DFT results

When Mg₃Ti₂ (space group R-3m, No. 166) is calculated with PBEsol, the lowest optical phonon at the zone centre (negative if imaginary) is 68.85 cm⁻¹. When NbTiPd₂Cu₂Al₂ (space group P-4m2, No. 115) is calculated with PET-MAD-S 1.6 (machine-learned potential), the lowest optical phonon at the zone centre (negative if imaginary) is 20.59 cm⁻¹. When WPtGe (space group P4/nmm, No. 129) is calculated with PBEsol, the lowest optical phonon at the zone centre (negative if imaginary) is 28.72 cm⁻¹. When Ti2Rh2Co3Ni (space group Fmmm) (+2.4% uniaxial strain along [001]) is calculated with PET-MAD-S 1.6 (machine-learned potential), the lowest optical phonon at the zone centre (negative if imaginary) is 75.38 cm⁻¹. We ran PBEsol on La₃YO (space group Pm-3m, No. 221) and found that its lowest optical phonon at the zone centre (negative if imaginary) is 91.27 cm⁻¹, its electron-phonon coupling constant λ is 0.621 and its electrons' mean free path at 300 K is 5.187 nm. We ran r²SCAN on zinc-blende BP (-1% biaxial strain in the (110) plane) and found that its lowest optical phonon at the zone centre (negative if imaginary) is 827.0 cm⁻¹, its mean lattice thermal conductivity at 300 K is 524.6 W/(m K) and its mean lattice thermal conductivity at 300 K with a single isotope of each element is 586.9 W/(m K). As measured, unstrained BP (zincblende, F-43m) has a thermal conductivity of 4.6 W/(cm K). When Cu3Au-type Ni₃Sn (+3% biaxial strain in the (001) plane) is calculated with PET-MAD-S 1.6 (machine-learned potential), the lowest optical phonon at the zone centre (negative if imaginary) is 130.9 cm⁻¹. We ran r²SCAN on Sr₆AsN (space group C2/m, No. 12) (-3% uniaxial strain along [100]) and found that its lowest optical phonon at the zone centre (negative if imaginary) is 51.01 cm⁻¹.